DFT results

Formula	Symmetry	Method	Result
C<sub>12</sub>H<sub>22</sub>N<sub>10</sub>O<sub>8</sub>	P-1	r2SCAN+rVV10	distance between nearest carbon atoms 1.37 Å
Ca<sub>2</sub>CdIrO<sub>6</sub>	R-3	r²SCAN	d<sub>NN</sub>(Ir–O) 1.93 Å; d<sub>NN</sub>(Cd–O) 2.27 Å; d<sub>NN</sub>(Ca–O) 2.30 Å
YSc<sub>2</sub>ZrN<sub>4</sub>	R3m	r²SCAN	d<sub>NN</sub>(Sc–N) 2.25 Å; d<sub>NN</sub>(Zr–N) 2.27 Å; d<sub>NN</sub>(Y–N) 2.36 Å
La<sub>2</sub>Ir<sub>4</sub>Ga<sub>3</sub>Al	P-4m2	r²SCAN	d<sub>NN</sub>(Ir–Ga) 2.49 Å; d<sub>NN</sub>(Ir–Al) 2.53 Å; d<sub>NN</sub>(La–Ga) 3.25 Å
K<sub>2</sub>TlInTe<sub>4</sub>	I-42m	r2SCAN+rVV10	d<sub>NN</sub>(In–Te) 2.83 Å; d<sub>NN</sub>(Tl–Te) 2.89 Å; d<sub>NN</sub>(K–Te) 3.63 Å
CaIrZnSn	Cmc21	r²SCAN	d<sub>NN</sub>(Ir–Zn) 2.62 Å; d<sub>NN</sub>(Ir–Sn) 2.68 Å; d<sub>NN</sub>(Ca–Ir) 2.93 Å
Hf<sub>3</sub>Mn<sub>4</sub>P<sub>4</sub>	Immm	r²SCAN	d<sub>NN</sub>(Mn–P) 2.31 Å; d<sub>NN</sub>(Hf–P) 2.68 Å
K4EuP2S8	Ibam	r2SCAN+rVV10	d<sub>NN</sub>(P–S) 2.03 Å; d<sub>NN</sub>(Eu–S) 3.07 Å; d<sub>NN</sub>(K–S) 3.09 Å